Simulation summary

With DFT (PBEsol), we obtain for Ca and Hf co-doped wurtzite AlN (8.33% and 8.33% of cation sites, respectively) ((0001) growth plane, +3% biaxial strain, disorder represented by a single quasi-random Al40Ca4Hf4N48 supercell) (remark: the same calculation in r2SCAN+rVV10 missed its lab check) a squared thickness-mode coupling factor k_t² of 24.9 %.

With HSE06 hybrid DFT, we obtain for t-Hf0.5Zr0.5O2 (space group P42/nmc) with 6.25% Sc on cation sites, 1.56% compensating V_O and 3.12% uncompensated V_O, each per O site (zero external stress, random alloy modelled by one Hf15Zr15Sc2O61 SQS) (remark: the same calculation in r2SCAN+rVV10 missed its lab check; the tetragonal cell is distorted, and is tetragonal only on average) a mean static dielectric constant at fixed strain of 42.2, a lowest principal static dielectric constant at constant strain of 19.6, an intermediate principal value of the clamped static dielectric tensor of 46.6 and a maximum principal value of the clamped static dielectric tensor (constant strain) of 60.3.